Computed values

We ran DFT (r2SCAN) on MgZn$_4$S$_3$Te$_2$ (No. 44) (+2% axial strain in the [100] direction) (remark: without LO-TO splitting) and found that its highest phonon wavenumber at q = 0 (without LO–TO splitting) is 350 cm-1. We ran DFT (PBEsol) on SbNO (No. 145) (remark: without LO-TO splitting) and found that its highest phonon wavenumber at q = 0 (without LO–TO splitting) is 822 cm-1. When Hg$_2$ZnSeTe$_2$ (No. 119) is calculated with DFT-LDA (remark: without LO-TO splitting), the highest phonon wavenumber at q = 0 (without LO–TO splitting) is 187 cm-1. When L12 NbZn$_3$ is calculated with DFT (PBEsol) (remark: without LO-TO splitting), the highest phonon wavenumber at q = 0 (without LO–TO splitting) is 252 cm-1. When Ti$_2$In (No. 63) ((001) biaxial strain, ε = -0.75%) is calculated with DFT (PBEsol) (remark: without LO-TO splitting), the highest phonon wavenumber at q = 0 (without LO–TO splitting) is 278 cm-1. When ZrNiCuAl (F-43m) (-0.75% biaxial strain in the (001) plane) is calculated with DFT (PBEsol) (remark: without LO-TO splitting), the highest phonon wavenumber at q = 0 (without LO–TO splitting) is 285 cm-1. When CaAgO$_2$ (No. 123) (using the SrAgO$_2$ cell parameters) is calculated with DFT (PBEsol) (remark: without LO-TO splitting), the highest phonon wavenumber at q = 0 (without LO–TO splitting) is 572 cm-1. When Na$_2$MgZrSe$_4$ (No. 10) is calculated with MACE-MPA-0 (machine-learned potential) (remark: without LO-TO splitting), the highest phonon wavenumber at q = 0 (without LO–TO splitting) is 254 cm-1.